We ran RPBE on rescaled PBEsol geometries on a foreign Ag atom on the (111) crystal face of cobalt (Co) (Fm-3m) (substitutional Ag in the topmost Co layer midway between close-packed steps (type B, triangular microfacet), Ag–Ag spacing 7.3 Å in the step direction, unreconstructed vicinal (332) with 11.3 Å terraces) and found that its local magnetic moment on Ag is 0.0 Bohr magnetons.

We ran DFT-r2SCAN on Ag migration by the interstitial mechanism in TaB2 (P6/mmm) and found that its magnetic moment of Ag in the lowest-energy state is 0 Bohr magnetons, its relaxation volume in the lowest-energy state is 26.4 Å^3, its shortest Ag-B distance in the lowest-energy state is 2.03 angstrom and its shortest Ag-Ta distance in the lowest-energy state is 2.61 angstrom.